Simulation summary

At the HSE06 level, an In vacancy near the interface of pseudomorphic In0.5Ga0.5As on InP(001) (6.7 Å into the InP from interface 1, at a site bonded to 4 P) (remark: one site in one model; one charge is only metastable; the defect moves or rebonds away from this site; this method missed its lab check; includes rebonding) shows a mass-weighted displacement ΔQ between the charge states (+1/-3) of 18.0 amu^½ Å.